Within r²SCAN+rVV10, CsMnFeP2 (space group Cmme, #67) is found to have a largest atomic moment of 3.60 μB and a magnetisation of 0.00 T.